{"formula": "O-vacancy defect near the interface of an amorphous Al₂O₃ film on amorphous InGa₃Zn₂O₈", "case": "0.3 Å into the amorphous InGa3Zn2O8 from interface 1, total charge +1, reaction: H in the O vacancy → the vacancy + H on a nearby anion", "xc": "r2SCAN + transition-state theory with a kT/h prefactor", "remark": "one path at one site in one model; not checked against measurements", "log10 of the zero-point-corrected forward rate per second (at 125 °C)": -7.1, "log10 of the zero-point-corrected forward rate per second (at 400 °C)": 1.3, "log10 of the zero-point-corrected reverse rate per second (at 125 °C)": -6.9, "log10 of the zero-point-corrected reverse rate per second (at 400 °C)": 1.4}
{"formula": "a Si dangling bond (backed by two Ge and one Si) near the interface of HfO2/SiO2 on Si0.75Ge0.25(001) strained to Si", "case": "0.6 Å into the Si0.75Ge0.25 from interface 4, the lower (001) face of Si0.75Ge0.25 against SiO2, total charge 0, reaction: Si-H + NH3 → Si-NH2 + H2", "xc": "r2SCAN + transition-state theory with a kT/h prefactor", "remark": "one path at one site in one model; the bonds that change differ from those named; an end point may not be fully relaxed; more than one step, with one saddle converged; not checked against measurements", "log10 of the zero-point-corrected forward rate per second (at 125 °C)": -0.1, "log10 of the zero-point-corrected forward rate per second (at 400 °C)": 5.4}